CaS3O9 in C2; GW (G₀W₀@r2SCAN); computed band gap 6.65 eV
Sn3Au2Mn in C222_1; r2SCAN meta-GGA; computed band gap 0.00 eV